Computed values

[r2SCAN+rVV10] inverse spinel Ga2MgO4 (Imma, orthorhombic), Va_Ga× defect (4-fold site), 28-atom cell: total spin moment per cell = 3 Bohr magnetons, maximum spin magnetic moment on a single atom = 0.596 Bohr magnetons
[LDA] trigonal BaO6Sb2 (P-31m, trigonal), Y_Ba defect, 1 in 6: calculated widest band gap in the vicinity of the Fermi level = 2.491 eV, calculated electronic gap between occupied and empty levels = 0.000 eV
[r²SCAN] alpha-cristobalite O2Si (remark: doubtful: it includes the strain energy of another functional's geometry): ΔHf = -3.1 eV per atom; vs experiment: formation enthalpy -909.5 kJ/mol (α-cristobalite, 298 K)
[PW91] trigonal C3GePb4 (P3m1, trigonal), (11-20) surface, 9.8 Å film (remark: doubtful: the gap is so narrow that the bands may be crossed or inverted): calculated lowest direct bandgap = 0.127 eV
[PBEsol] CoSi2, thin (110)-oriented layer, about 8 Å thick, with Fe for the outermost Si: net magnetization = 1.0 μB/atom
[PBEsol] rhombohedral CdPbTe2 (R-3m, rhombohedral), (11-20) surface, 4.4 Å film: mean NN distance = 2.822 Å, height difference between the highest and lowest nuclei in the film = 2.432 Å, shortest interatomic distance d_min = 2.774 Å
[r²SCAN] MoReS4 (Pmma): D(E) averaged from about 0.4 eV below to about 0.4 eV above EF = 0.400 states/eV per atom
[r²SCAN] Al2PAs (Pmn21), neutral H interstitial, 32-atom cell (remark: doubtful): total spin moment per cell = 0.111 Bohr magnetons, maximum spin magnetic moment on a single atom = 0.004 Bohr magnetons